Computed values

formula & system & functional & remark & result \\
\hline
Σ3 CSL asymmetric tilt boundary in bcc Mo (GB planes (11 11 4̄) and (1 1 16), rotation axis [11̄0]) & - & r2SCAN + Landauer transport & this method missed its lab check; may not be converged & ASR (area-specific resistance) 0.911 fΩ m²; average electron reflection coefficient, incident from the (11 11 4̄) grain 51.4 %; average electron reflection coefficient, incident from the (1 1 16) grain 53.5 %; Landauer conductance per unit area 0.5760 ×10¹⁵ S/m² \\
Σ51 (117)[1-10] symmetric tilt grain boundary in rock-salt TiN & - & LAK + Landauer transport & the same calculation in r2SCAN missed its lab check on pure metals' clean boundaries & ASR (area-specific resistance) 1.82 fΩ m²; mean electron reflection probability 67.9 %; Landauer conductance per unit area 0.3738 ×10¹⁵ S/m² \\
the asymmetric 56° grain boundary (-1 1 -10)/(1 0 1) in C11b MoSi2 & - & r2SCAN + Landauer transport & this method missed its lab check on pure metals' clean boundaries; a form of nearly equal energy has another resistance; sensitive to the cell, as the crystal has few channels & ASR (area-specific resistance) 22.5 fΩ m²; average electron reflection coefficient, incident from the (1̄ 1 1̄0) grain 74.8 %; average electron reflection coefficient, incident from the (1 0 1) grain 73.8 %; Landauer conductance per unit area 0.03303 ×10¹⁵ S/m² \\
the asymmetric 46.8° grain boundary (1 -12 8)/(14 -3 2) (Σ19) in fcc Ir & - & r2SCAN + Landauer transport & this method missed its lab check & ASR (area-specific resistance) 0.510 fΩ m²; average electron reflection coefficient, incident from the (1 1̄2 8) grain 50.9 %; average electron reflection coefficient, incident from the (14 3̄ 2) grain 51.1 %; Landauer conductance per unit area 1.000 ×10¹⁵ S/m² \\
twin boundary on the (101̄3) plane of WC-type MoP & - & LAK + Landauer transport & the same calculation in r2SCAN missed its lab check on pure metals' clean boundaries & ASR (area-specific resistance) 1.58 fΩ m²; mean electron reflection probability 53.0 %; Landauer conductance per unit area 0.3358 ×10¹⁵ S/m² \\
fcc Rh(111) / 1 atomic plane of bcc Mo(110) / fcc Rh(111) junction & listed from the bottom up, matched at 6:5:6 surface cells, strained by up to 3%, each crystal's close-packed rows turned from the last one's by 19° then 19°, the two leads twinned & PBEsol + Landauer transport & the same calculation in r2SCAN missed its lab check on sharp joins of pure metals; an idealized interface; a layer is distorted or partly rebuilt & ASR (area-specific resistance) 0.798 fΩ m²; mean electron reflection probability 64.0 %; Landauer conductance per unit area 0.8019 ×10¹⁵ S/m² \\
Σ67 (337)[1-10] symmetric tilt grain boundary in fcc Cu & - & PBEsol + Landauer transport & the same calculation in r2SCAN missed its lab check; a lower structure may exist; may depend on the cell's size; the boundary changed form in its last relaxation & ASR (area-specific resistance) 0.0922 fΩ m²; mean electron reflection probability 9.47 %; Landauer conductance per unit area 1.026 ×10¹⁵ S/m² \\
asymmetric (5 1 2)/(1 1̄ 1̄0) interface between Os₂Al₃-type Ru₂Al₃ grains misoriented by 80° & - & LAK + Landauer transport & the same calculation in r2SCAN missed its lab check on pure metals' clean boundaries; a form of nearly equal energy has another resistance & ASR (area-specific resistance) 3.55 fΩ m²; average electron reflection coefficient, incident from the (5 1 2) grain 64.9 %; average electron reflection coefficient, incident from the (1 1̄ 1̄0) grain 56.0 %; Landauer conductance per unit area 0.1705 ×10¹⁵ S/m² \\
fcc Cu(111) / one sheet of graphene / fcc Cu(111) junction & listed from the bottom up, strained by up to 1.3%, close-packed rows parallel, the two leads aligned, taking the sheet's zigzag rows & r2SCAN + Landauer transport & this method missed its lab check on sharp joins of pure metals; an idealized interface & ASR (area-specific resistance) 21.9 fΩ m²; mean electron reflection probability 96.1 %; Landauer conductance per unit area 0.04379 ×10¹⁵ S/m² \\
fcc Cu(111) / fluorite AuAl2(110) junction & listed from the bottom up, matched at 14:3 surface cells, strained by up to 1.5%, each crystal's close-packed rows turned from the last one's by 4° & PBEsol + Landauer transport & the same calculation in r2SCAN missed its lab check on sharp joins of pure metals; an idealized interface & ASR (area-specific resistance) 0.640 fΩ m²; average electron reflection coefficient, incident from the bottom Cu 49.8 %; R̄ (incident from the upper AuAl₂) 22.0 %; Landauer conductance per unit area 0.5606 ×10¹⁵ S/m² \\
O-decorated interface (14.7 O/nm²) between two Si-terminated fluorite CoSi₂(111) crystals & listed from the bottom up, close-packed rows parallel, the two leads twinned & PBEsol + Landauer transport & the same calculation in r2SCAN missed its lab check on sharp joins of pure metals; an idealized interface & ASR (area-specific resistance) 42.9 fΩ m²; mean electron reflection probability 97.3 %; Landauer conductance per unit area 0.02268 ×10¹⁵ S/m² \\
asymmetric 33.6° grain boundary (-2 -13 5)/(-3 -3 2) (Σ33) in CsCl-type IrAl & - & LAK + Landauer transport & the same calculation in r2SCAN missed its lab check on pure metals' clean boundaries; a lower structure may exist; a form of nearly equal energy has another resistance; may not be converged & ASR (area-specific resistance) 10.7 fΩ m²; average electron reflection coefficient, incident from the (2̄ 1̄3 5) grain 75.5 %; average electron reflection coefficient, incident from the (3̄ 3̄ 2) grain 75.0 %; Landauer conductance per unit area 0.07036 ×10¹⁵ S/m² \\
Mo-terminated A15 Mo3Si(001) / 7 atomic planes of N-terminated rock-salt TiN(111) / Mo-terminated A15 Mo3Si(001) junction & listed from the bottom up, matched at 3:10:3 surface cells, strained by up to 3.9%, close-packed rows parallel & PBEsol + Landauer transport & the same calculation in r2SCAN missed its lab check on sharp joins of pure metals; an idealized interface; may not be converged; a lower structure may exist & ASR (area-specific resistance) 3.60 fΩ m²; mean electron reflection probability 74.2 %; Landauer conductance per unit area 0.2062 ×10¹⁵ S/m² \\
bcc W(110) / 1 atomic plane of bcc Mo(110) / bcc W(110) junction & listed from the bottom up, strained by up to 0.4%, close-packed rows parallel & PBEsol with spin–orbit coupling + Landauer transport & the same calculation in r2SCAN missed its lab check on sharp joins of pure metals; an idealized interface & ASR (area-specific resistance) 0.157 fΩ m²; mean electron reflection probability 10.5 %; Landauer conductance per unit area 0.6666 ×10¹⁵ S/m² \\
Al-terminated θ-CuAl2(110) / CsCl-type RhAl(110) junction & listed from the bottom up, matched at 5:8 surface cells, strained by up to 0.4%, each crystal's close-packed rows turned from the last one's by 22° & PBEsol + Landauer transport & the same calculation in r2SCAN missed its lab check on sharp joins of pure metals; an idealized interface & ASR (area-specific resistance) 2.55 fΩ m²; avg. electron reflectance as seen from the bottom CuAl₂ side 74.7 %; R̄ (incident from the upper RhAl) 43.9 %; Landauer conductance per unit area 0.2329 ×10¹⁵ S/m² \\
Σ43 (335)[1-10] symmetric tilt grain boundary in rock-salt HfN & - & LAK + Landauer transport & the same calculation in r2SCAN missed its lab check on pure metals' clean boundaries & ASR (area-specific resistance) 2.75 fΩ m²; mean electron reflection probability 76.1 %; Landauer conductance per unit area 0.2768 ×10¹⁵ S/m² \\